First-principles data

Task: estimate the r²SCAN result for a (01$\bar{1}$) slab of calcium zirconium oxide (Ca$_{2}$Zr$_{3}$O$_{8}$) in P$\bar{1}$.
Answer: specific surface energy 0.95 J/m^2

Task: estimate the r²SCAN result for a (001) slab of yttrium gallium telluride (Y$_{5}$GaTe$_{4}$) in I4/m.
Answer: molecular NH$_{3}$ adsorption energy (DFT, r2SCAN) -1.06 eV

Q: What does HSE give for LaGeAsO$_{6}$ in P312?
A: The calculated E$_{g}$^dir is 6.07 eV and the calculated E$_{gap}$ with SO coupling is 5.83 eV.

Q: What does r²SCAN give for LiPd$_{3}$ intermetallic in Pm$\bar{3}$m?
A: The formation enthalpy is -0.25 eV atom⁻¹.

Q: What does r²SCAN+rVV10 give for Th2CdZnAs2N2 in P2/m?
A: The volume is 19.8 Å³/atom.

Task: estimate the r²SCAN+U+rVV10 result for the (103) surface of T′-Pr2CuO4 in I4/mmm.
Answer: specific surface energy 1.24 J/m^2

Q: What does r²SCAN+U give for nickel tin oxide (Ni$_{5}$SnO$_{8}$) in Cmmm?
A: The G-modulus is 81 GPa and the Young's modulus is 205 GPa.

Task: estimate the r²SCAN+rVV10 result for the (010) surface of InGaI3 in P21/c.
Answer: specific surface energy 0.17 J/m^2

Task: estimate the r²SCAN result for a (01$\bar{1}$) slab of FeGe$_{16}$Si$_{6}$O$_{44}$(PO$_{4}$) in P1 (remark: may be polar).
Answer: specific surface energy 1.33 J/m^2

Task: estimate the HSE result for RaB$_{2}$O$_{4}$ in R$\bar{3}$.
Answer: calculated E$_{g}$^dir 5.96 eV

Task: estimate the r²SCAN result for tantalum rhenium nitride (Ta$_{2}$ReN) in R$\bar{3}$m.
Answer: density ρ 16.94 g/cc, energy above the convex hull of competing phases 323 meV/atom, cohesive energy of the solid 7.67 eV atom⁻¹ and total DOS at the Fermi energy 0.46 per eV per atom

Task: estimate the r²SCAN+rVV10 result for a (10$\bar{1}$4) slab of Ag$_{3}$AlSb$_{2}$S$_{6}$ in R$\bar{3}$.
Answer: specific surface energy 0.48 J/m^2

Task: estimate the r²SCAN result for rhodium hafnium telluride (Rh$_{4}$Hf$_{3}$Te$_{4}$) in P$\bar{4}$3m.
Answer: volume 22.3 Å³/atom

Task: estimate the r²SCAN result for hafnium manganese antimonide (Hf$_{5}$MnSb$_{3}$) in P6$_{3}$/mcm.
Answer: maximum local moment m$_{max}$ 2.65 Bohr magnetons, magnetic polarization J 0.11 T, absolute spin polarisation at the Fermi level 14 % and energy of the lowest non-ferromagnetic order relative to the ferromagnetic state 32 meV per magnetic atom

Q: What does r²SCAN+rVV10 give for zinc vanadium oxide (ZnV$_{2}$O$_{6}$) in P4$_{2}$/mnm?
A: The formation enthalpy is -2.26 eV atom⁻¹.

Q: What does r²SCAN give for titanium niobium boride (TiNbB$_{2}$) in Cmcm?
A: The formation enthalpy is -0.75 eV atom⁻¹.

Task: estimate the r²SCAN result for CuMg$_{8}$Zn$_{6}$AlSe$_{16}$ in I$\bar{4}$2m.
Answer: formation enthalpy -1.12 eV atom⁻¹

Task: estimate the DD-r²SCANH result for BeBCN$_{3}$ in C222$_{1}$.
Answer: calculated energy gap 6.30 eV

Q: What does r²SCAN+rVV10 give for sodium barium oxide (Na$_{2}$Ba$_{2}$O$_{3}$) in R$\bar{3}$m?
A: The G-modulus is 37 GPa and the Young's modulus is 94 GPa.

Q: What does r²SCAN give for PtHg$_{2}$ intermetallic in P4/mmm?
A: The incompressibility is 100 GPa.

Task: estimate the r²SCAN result for a (001) slab of CuHg intermetallic in P4/nmm.
Answer: work function φ 4.31 eV

Q: What does r²SCAN give for Ge2Si in I4/mmm?
A: The incompressibility is 73 GPa.

Task: estimate the r²SCAN result for LiAg23RuSb7O32 in C2 (remark: the magnetic order is undecided).
Answer: maximum local moment m$_{max}$ 1.45 Bohr magnetons, magnetic polarization J 0.04 T and energy of the lowest non-ferromagnetic order relative to the ferromagnetic state 0.0 meV per magnetic atom

Q: What does r²SCAN give for Ir$_{2}$Zn$_{2}$Al intermetallic in I4/mmm?
A: The volume is 13.5 Å³/atom.